We ran r2SCAN shifted to the HSE06 gap on Sm2Fe2O3Se2 (I4/mmm) and found that its refractive index at 589 nm (E ⊥ c) is 2.51 and its c-axis refractive index at 589 nm is 2.29.
When Sc2Zr3TaN6 (C2/m) is calculated with r2SCAN, the electronic DOS at the Fermi energy is 0.26 per eV per atom.
We ran r2SCAN on Li3RhO4 (C2/m) and found that its CBM effective mass is 12.00 m_e.
We ran r2SCAN on CuAl(SO4)2 (C2/m) and found that its b-axis hole mass mh,b is 8.8 m_e and its hole mass 9° off the ab-plane normal is 30 m_e.
When Na2MnI2Cl2 (C2/m) is calculated with r2SCAN+U+rVV10, the E_form is -1.52 eV/atom.
When K2CuFeCl6 (Fm-3m) is calculated with r2SCAN+U, the electron DOS effective mass is 2.5 m_e, the electron effective density of states (Nc) at room temperature is 9.8e+19 per cm³, the energy difference from the first conduction band to the next with the same spin is 0.18 eV, the hole effective mass mp* is 0.96 m_e, the valence-band density-of-states effective mass is 2.0 m_e and the valence-band effective DOS at room temperature is 7.2e+19 per cm³.
When Sr2Pt8As (Amm2) is calculated with r2SCAN, the minimum platinum–arsenic bond distance d_min is 2.32 Å, the dNN(Pt–Pt) is 2.66 Å and the minimum strontium–platinum bond distance d_min is 3.10 Å.
We ran r2SCAN on YCrC2 (P6_3/mmc) and found that its average volume per atom is 12.0 Å^3/atom.
When ZrGeTeSe3 (Cmc2_1) is calculated with r2SCAN+rVV10, the dE_g/dP is -102 meV/GPa, the theoretical band gap volume deformation potential is 2.32 eV, the theoretical volume deformation potential of the minimum direct band gap is 2.56 eV and the modulus of hydrostatic compression is 22.6 GPa.
When Ba3Sr4Ag4 (Immm) is calculated with r2SCAN, the E_form is -0.15 eV/atom.
When CePd2Si2 (I4/mmm) is calculated with r2SCAN, the avg. Bader vol. (Ce) is 19.7 Å3, the avg. Bader vol. (Pd) is 18.7 Å3 and the avg. Bader vol. (Si) is 15.8 Å3.
We ran r2SCAN on YMgRh4Sb2 (R-3m) and found that its minimum magnesium–rhodium bond distance d_min is 2.49 Å, its minimum rhodium–antimony bond distance d_min is 2.63 Å and its minimum yttrium–rhodium bond distance d_min is 3.02 Å.